Q: What does DFT (PBE) give for the (001) face of monoclinic Al1 O4 P1 in P2$_1$, monoclinic (9.0 Å slab)?
A: The mean nearest-neighbour distance is 1.578 Å and the shortest nearest-neighbor distance is 1.480 Å.

Task: estimate the DFT (PBE) result for a neutral O-site vacancy (next to 4 Zn) in trigonal ordered Mg$_{0.5}$Zn$_{0.5}$O in P3m1, trigonal (32-atom supercell, referenced to the pure elements) (remark: doubtful: it includes the strain energy of another functional's geometry).
Answer: E$_f$ 3.43 eV

Q: What does DFT-LDA give for 4H-CdI$_2$ in P6$_3$mc, hexagonal?
A: The effective mass of electrons is 0.38 m_e.

Q: What does vdW-DF2 give for a two-dimensional (2D) nanosheet of ε-InSe (N = 3 layers)?
A: The effective mass of electrons is 0.14 m_e.

Q: What does SevenNet-l3i5 (machine-learned potential) give for triclinic Ca4 O1 S11 Zr4 in P1, triclinic?
A: The ΔH$_f$ is -1.83 eV per atom.

Task: estimate the DFT-LDA result for trigonal silver indium sulfide AgInS$_2$ in P3m1, trigonal (remark: doubtful: it includes the strain energy of another functional's geometry).
Answer: ΔH$_f$ -0.42 eV per atom

Task: estimate the DFT (PBEsol) result for tetragonal In2 N1 Sb1 in P$\bar{4}$m2, tetragonal.
Answer: unit-cell parameter a 3.818 Å and cell length c 6.486 Å

Q: What does DFT (PBEsol) give for the (110) face of cubic PtIn$_2$ intermetallic in Fm$\bar{3}$m, cubic (4.5 Å slab)?
A: The specific surface energy is 0.98 J/m².

Task: estimate the SevenNet-l3i5 (machine-learned potential) result for Ga3Al3AsP5 in Cm.
Answer: longitudinal wave speed c$_L$ in a polycrystal 6.176 km s⁻¹, shear sound speed (polycrystalline) 3.392 km s⁻¹ and Debye temperature (elastic) 406.8 K

Q: What does DFT (PBEsol) give for a sheet of Sn2GeTe5Se (remark: doubtful)?
A: The work function Φ is 5.08 eV.

Q: What does DFT (PBEsol) give for a film with its surfaces parallel to the (100) planes of TiGa$_3$ intermetallic (≈8-Å-thick layer)?
A: The unit-cell parameter a is 3.757 Å, the unit-cell edge length b is 8.699 Å, the mean nearest-neighbour distance is 2.663 Å and the thickness between the outermost atoms is 5.811 Å.

Q: What does r2SCAN meta-GGA give for the (010) face of 2-MnP$_4$ (10.8 Å slab) (remark: doubtful)?
A: The work function Φ is 5.40 eV.